## amorphous oxide of In and Ga in the atomic ratio 1:1, In atom (bonded to 6 O; to 5 O without the defect; 2.91 Å from the defect) at interstitial H (charge -1; as a hydroxyl; nearest metals Ga at 2.3 Å, Ga at 2.6 Å, In at 2.6 Å, Ga at 2.7 Å and In at 2.7 Å)
LAK on r2SCAN geometries results
remark: such values missed their lab check, which had only other elements; a learned potential made the glass; metals trap two of the electrons, and in HSE06 such forms are almost never as stable as charge +1; includes a lasting rearrangement of the glass; the sign means little, as η is near 1
nuclear quadrupole interaction constant C_Q(¹¹⁵In): -195 MHz

## a-InGaZnO (In:Ga:Zn = 2:3:1), In atom (bonded to 6 O; 2.66 Å from the defect) at interstitial H (charge -1; as a hydroxyl; nearest metals Ga at 2.5 Å, In at 2.7 Å, Ga at 2.9 Å, In at 2.9 Å and Ga at 3.1 Å)
r2SCAN results
remark: such values missed their lab check, which had only other elements; a learned potential made the glass; metals trap two of the electrons, and in HSE06 such forms are almost never as stable as charge +1
nuclear quadrupole interaction constant C_Q(¹¹⁵In): -184 MHz
η_Q: 0.60